Computed values

Within PBEsol, rhombohedral LaPd2Sn (space group R-3m, rhombohedral) is found to have a bulk modulus K of 84 GPa.
monoclinic OsHBr6 (space group C2/m, monoclinic) was studied in LDA (remark: doubtful: it includes the strain energy of another functional's geometry), where its enthalpy of formation equals -0.45 eV per atom.
tetragonal Li2Mg2SbBi (space group P4mm, tetragonal) was studied in PET-OMat-S (machine-learned potential), where its bulk modulus K equals 24 GPa.
cubic NiAu7 (space group Fm-3m, cubic) was studied in r2SCAN, where its enthalpy of formation equals 0.07 eV per atom.